First-principles data

* orthorhombic AgScTe₂O₈ (Cmmm): HSE06 theoretical band gap 0.88 eV
* hexagonal Mg₂Ni₃P (P6₃/mmc): r2SCAN field gradient Vzz (Mg) -1.48 ×10²¹ V/m², field gradient's asymmetry (Mg) 0.00, quadrupole coupling size (Mg) 7.13 MHz, highest NQR line (Mg) 2.14 MHz, field gradient Vzz (Ni) 3.82 ×10²¹ V/m², field gradient's asymmetry (Ni) 0.64